Simulation summary

anion-first CdS/GaAs interface with GaAs under +2.5% strain; our DFT code (r2SCAN) (remark: positive if it keeps its carrier in the second material); VBM offset 0.854 eV; conduction-band offset ΔE_c 0.201 eV
Si3Ge5/Ge at −0.1% strain; HSE06 with PBE spin-orbit shift and PBE potential alignment (remark: positive if it keeps its carrier in the second material); VBM offset 0.156 eV; conduction-band offset ΔE_c -0.113 eV
anion-first MgZnSe2/Ga3InAs4 interface with Ga3InAs4 under +0% strain; our DFT code (r2SCAN) (remark: positive if it keeps its carrier in the second material); VBM offset 0.858 eV; conduction-band offset ΔE_c 0.996 eV
AlGaAsSb on Ga3InAs4 at +1% strain, cation first; our DFT code (PBE) (remark: positive if it keeps its carrier in the second material); VBM offset -0.147 eV; conduction-band offset ΔE_c 0.445 eV
anion-first In4PAs3/AlGaSb2 interface with AlGaSb2 under −1% strain; VASP (LAK) (remark: positive if it keeps its carrier in the second material); VBM offset 0.492 eV; conduction-band offset ΔE_c -0.535 eV
GaIn3As4 grown cation-first on In2PAs that is strained by +0.5%; our DFT code (LDA) (remark: positive if it keeps its carrier in the second material); VBM offset -0.113 eV; conduction-band offset ΔE_c -0.255 eV
Al3GaAsSb3 grown cation-first on In2PAs that is strained by +0.3%; our DFT code (LDA) (remark: positive if it keeps its carrier in the second material); VBM offset -0.289 eV; conduction-band offset ΔE_c 0.533 eV
AlGaP2 on SiGe at −2% strain, cation first; our DFT code (PBE) (remark: positive if it keeps its carrier in the second material); VBM offset 1.33 eV; conduction-band offset ΔE_c 0.0242 eV
cation-first In4PAs3/Al3GaSb4 heterojunction with Ge–Ge pairs at −1% substrate strain; our DFT code (LDA) (remark: positive if it keeps its carrier in the second material); VBM offset 0.551 eV; conduction-band offset ΔE_c -1.17 eV
GaIn3AsSb3 grown cation-first on InAs that is strained by +0.9%; HSE06 with PBE spin-orbit shift and PBE potential alignment (remark: positive if it keeps its carrier in the second material); VBM offset -0.486 eV; conduction-band offset ΔE_c 0.404 eV
SiGe/Ge at −0.6% strain; VASP (LAK) (remark: positive if it keeps its carrier in the second material); VBM offset 0.309 eV; conduction-band offset ΔE_c -0.247 eV
anion-first AlAs/GaAs interface with GaAs under +0% strain; VASP (LAK) (remark: positive if it keeps its carrier in the second material); VBM offset 0.556 eV; conduction-band offset ΔE_c 0.127 eV
Ga3InP3As grown cation-first on Ga3InAs4 that is strained by −1.2%; HSE06 with PBE spin-orbit shift and PBE potential alignment (remark: positive if it keeps its carrier in the second material); VBM offset 0.278 eV; conduction-band offset ΔE_c 0.370 eV
AlIn3As2Sb2 grown cation-first on InAs that is strained by −1%; VASP (LAK) (remark: positive if it keeps its carrier in the second material); VBM offset -0.383 eV; conduction-band offset ΔE_c 0.362 eV
AlInAs2 on Al3InAs2Sb2 at −2% strain, anion first; our DFT code (LDA) (remark: positive if it keeps its carrier in the second material); VBM offset 0.243 eV; conduction-band offset ΔE_c -0.243 eV
MgCdSe2 grown cation-first on Ga3InAs4 that is strained by +0.8%; VASP (LAK) (remark: positive if it keeps its carrier in the second material); VBM offset 1.64 eV; conduction-band offset ΔE_c -0.136 eV